Computed values

* trigonal Zr3TlC2Sb in P3m1, (0001) surface: r²SCAN surface energy 0.35 J/m²
* cubic Cu2P in Fm-3m: r²SCAN net magnetic moment 0.00 μB per atom
* hexagonal Ta36InSi17C18 in P-6m2: r²SCAN volume 13.8 Å³ per atom
* cubic Sc6V26C27 in Pm-3m: r²SCAN bulk modulus 240 GPa
* tetragonal BaHfN2 in P4/nmm, (001) surface: band alignment in G0W0 (on r²SCAN's bands) ionisation energy by G0W0 2.91 eV, electron affinity by G0W0 at the most stable face 0.43 eV
* RbTaO3 in Pm-3m: the study of doping limits (r²SCAN, against HSE06's band edges) p-type doping limit above the valence-band top 1.09 eV, n-type doping limit below the conduction-band bottom -1.01 eV
* trigonal K3Ba70(BO3)24P23 in P-3: r²SCAN computed band gap 1.40 eV
* trigonal KSc8Se6S6 in P-3m1: r²SCAN bulk modulus 25 GPa
* monoclinic DyICl2 in C2/m: HSE (remark: 4f levels left out) computed least direct gap 4.59 eV, computed band gap with spin-orbit coupling 4.20 eV
* monoclinic Zn2TeS in Cm, (30-1) surface: r²SCAN surface energy 0.40 J/m²
* Y2Zn4ThO4S5 in P-4m2: r²SCAN electronic permittivity by r2SCAN 5.26
* trigonal Ba3H2Si2O6 in P3: r²SCAN+rVV10 density 4.13 g/cm³, energy above competing phases 114 meV/atom, cohesive energy 5.52 eV/atom